Zr$_8$OsRu in P$\bar{1}$, uniaxial [001] strain of -1.6% | r2SCAN | density of states within about 0.2 eV of the Fermi level: 0.993 states/eV per atom | energy relative to the unstrained cell: 2.871 meV/atom | uniaxial stress, positive in tension: -2.969 GPa
PbZnSe2 in R-3m, at 1.5 GPa | r2SCAN | density of states within about 0.2 eV of the Fermi level: 0.027 states/eV per atom
W$_2$VSe$_4$Te$_2$ in P3m1 | r2SCAN+rVV10 | density of states within about 0.2 eV of the Fermi level: 0.079 states/eV per atom | spin polarisation near the Fermi level: -84.22 % | largest spin moment on one atom: 1.103 μB
NiIrCu6 in P4/mmm, +2% biaxial strain in the (001) plane, other dimensions held | WC | density of states within about 0.2 eV of the Fermi level: 0.758 states/eV per atom
Ta$_2$NbGa$_2$ in P4/mbm | HSEsol | density of states within about 0.2 eV of the Fermi level: 0.249 states/eV per atom
TaRu$_4$Au in F$\bar{4}$3m | PBEsol | density of states within about 0.2 eV of the Fermi level: 1.377 states/eV per atom | shear modulus (Hill average): 75.01 GPa | Young's modulus (Hill average): 206.2 GPa | elastic constant C11: 361.0 GPa | elastic constant C12: 230.1 GPa | elastic constant C44: 82.19 GPa
Sr2Zn3Ga4Sn in P-4m2 | WC | density of states within about 0.2 eV of the Fermi level: 0.336 states/eV per atom
SrMgAg2In2 in P-3m1, +1% biaxial strain in the (0001) plane | TM | density of states within about 0.2 eV of the Fermi level: 0.440 states/eV per atom | mean in-plane stress, positive in tension: 1.202 GPa
MgCeNi$_2$P$_2$ in P$\bar{3}$m1 | LDA | density of states within about 0.2 eV of the Fermi level: 0.598 states/eV per atom
Cd4SnSe5 in R-3m | r2SCAN (remark: doubtful) | density of states within about 0.2 eV of the Fermi level: 0.105 states/eV per atom
ZrAg$_5$ in P4/mmm | WC | density of states within about 0.2 eV of the Fermi level: 0.481 states/eV per atom
Nb$_2$Co$_7$ in C2/m | r2SCAN | density of states within about 0.2 eV of the Fermi level: 1.171 states/eV per atom | spin polarisation near the Fermi level: -49.57 % | largest spin moment on one atom: 1.567 μB
ZrPd$_5$Zn in P4/mmm | LDA | density of states within about 0.2 eV of the Fermi level: 0.532 states/eV per atom
Y3AgPd2Si2Ge in Amm2, +3% uniaxial strain along [100], other dimensions held | LAK | density of states within about 0.2 eV of the Fermi level: 0.544 states/eV per atom
Mg2LaRh in Cmcm | PBEsol | density of states within about 0.2 eV of the Fermi level: 0.641 states/eV per atom
PdNi$_2$Si$_2$ in I4/mmm, at 4 GPa | v2-sregTM | density of states within about 0.2 eV of the Fermi level: 0.599 states/eV per atom
AgPd5AlGa in I4mm, on the lattice of MgPd5AlGa | PBEsol | density of states within about 0.2 eV of the Fermi level: 0.381 states/eV per atom
Nb$_5$AlC$_2$ in P$\bar{6}$m2 | HSE06 | density of states within about 0.2 eV of the Fermi level: 0.404 states/eV per atom
inverse Heusler Fe$_2$CoSi, under biaxial strain of +3% in the (001) plane, other dimensions fixed | HSE12s (remark: doubtful: the run may have ended in a false, metastable or unconverged electronic or spin state) | density of states within about 0.2 eV of the Fermi level: 0.413 states/eV per atom | spin polarisation near the Fermi level: -53.73 % | largest spin moment on one atom: 3.237 μB
Y$_3$PdNiCuIn$_3$ in P$\bar{6}$ | HSE06 | density of states within about 0.2 eV of the Fermi level: 0.535 states/eV per atom
W$_4$Mo$_3$ in I4/mmm | r2SCAN-L (remark: doubtful) | density of states within about 0.2 eV of the Fermi level: 0.476 states/eV per atom
HfV2N in Cmmm | PBEsol | density of states within about 0.2 eV of the Fermi level: 1.030 states/eV per atom | mean Fermi velocity: 2.090 10⁵ m/s
EuPd$_2$Si$_2$ in P4/nmm | HSE06 | density of states within about 0.2 eV of the Fermi level: 0.396 states/eV per atom | spin polarisation near the Fermi level: 5.91 % | largest spin moment on one atom: 6.920 μB
Ru2CoPt4Cu in P4/mmm, -1.5% biaxial strain in the (001) plane, other dimensions held | rVV10 | density of states within about 0.2 eV of the Fermi level: 1.105 states/eV per atom | spin polarisation near the Fermi level: -12.83 % | largest spin moment on one atom: 1.909 μB | magnetocrystalline anisotropy (positive for an easy axis): -0.186 meV/atom | magnetocrystalline anisotropy per volume (positive for an easy axis): -2.087 MJ/m³ | orbital moment of the most magnetic element: 0.057 μB
TaCo$_4$Cu in F$\bar{4}$3m, +1.5% isotropic strain within the (001) plane | r2SCAN | density of states within about 0.2 eV of the Fermi level: 1.019 states/eV per atom | spin polarisation near the Fermi level: -53.93 % | largest spin moment on one atom: 1.526 μB
Ru5CoNi2 in I4/mmm | SCAN | density of states within about 0.2 eV of the Fermi level: 1.060 states/eV per atom | spin polarisation near the Fermi level: 0.62 % | largest spin moment on one atom: 1.773 μB
ScV$_2$Ga$_4$ in I4/mmm | r2SCAN | density of states within about 0.2 eV of the Fermi level: 0.461 states/eV per atom | shear modulus (Hill average): 88.96 GPa | Young's modulus (Hill average): 217.8 GPa | elastic constant C11: 228.4 GPa | elastic constant C12: 113.9 GPa | elastic constant C13: 61.31 GPa
Zr$_6$GaP$_2$ in P$\bar{6}$2m, +3% isotropic strain within the (0001) plane | r2SCAN | density of states within about 0.2 eV of the Fermi level: 0.312 states/eV per atom | energy relative to the unstrained cell: 25.87 meV/atom | mean in-plane stress, positive in tension: 6.904 GPa
Mg$_2$Au$_5$P$_2$ in P4/mmm | PBEsol | density of states within about 0.2 eV of the Fermi level: 0.229 states/eV per atom
Ba$_2$Pd$_2$Ag in C2/c, keeping the Sr$_2$Pd$_2$Ag lattice | PBEsol+SOC | density of states within about 0.2 eV of the Fermi level: 0.468 states/eV per atom
MoPt in Pmma, uniaxial [100] strain of -0.5% | r2SCAN | density of states within about 0.2 eV of the Fermi level: 0.659 states/eV per atom | mean Fermi velocity: 3.993 10⁵ m/s | energy relative to the unstrained cell: 0.605 meV/atom | uniaxial stress, positive in tension: -2.571 GPa
HgPbSe in P3m1, keeping the HgSnSe lattice | PBEsol | density of states within about 0.2 eV of the Fermi level: 0.200 states/eV per atom | mean Fermi velocity: 7.382 10⁵ m/s | shear modulus (Hill average): 15.95 GPa | Young's modulus (Hill average): 42.56 GPa | elastic constant C11: 66.17 GPa | elastic constant C12: 18.81 GPa